Computed values

PtSTe (P3m1) by LDA (remark: doubtful) -> mean Fermi speed 4.664 10⁵ m/s
PdFeGaAl (P4mm) by GGA-PBE -> mean Fermi speed 5.428 10⁵ m/s
HfZrN$_2$ (P$\bar{6}$m2), lattice fixed to that of HfTiN$_2$ by rSCAN (remark: doubtful) -> mean Fermi speed 5.242 10⁵ m/s
MoAg (Pm-3m) by GGA-PBE (remark: doubtful) -> mean Fermi speed 3.914 10⁵ m/s
Li2CdPb (Fm-3m) by r²SCAN (remark: doubtful) -> mean Fermi speed 10.70 10⁵ m/s
Pt2CuAl (P4/mmm), +2.4% uniaxial strain along [001] by GGA-PBEsol (remark: doubtful) -> mean Fermi speed 5.518 10⁵ m/s
Co$_2$OS (P$\bar{6}$m2) by BLYP -> mean Fermi speed 1.780 10⁵ m/s
CoCuAl (I4mm) by r²SCAN -> mean Fermi speed 4.486 10⁵ m/s
Lu (P63/mmc), at 6 GPa by vdW-DF2 (remark: doubtful) -> mean Fermi speed 2.988 10⁵ m/s
NaBi$_3$ (Pm$\bar{3}$m) by GGA-PBEsol (remark: doubtful) -> mean Fermi speed 8.697 10⁵ m/s
FeCo$_3$ (Cmmm), (001) plane strained biaxially by -2.4% by GGA-PBEsol -> mean Fermi speed 3.045 10⁵ m/s, maximum local spin moment 2.448 μ_B, E(ε) − E(0) 18.16 meV per atom, average in-plane stress (tensile positive) -11.36 GPa
Mg (I4/mmm) by r²SCAN (remark: doubtful) -> mean Fermi speed 10.62 10⁵ m/s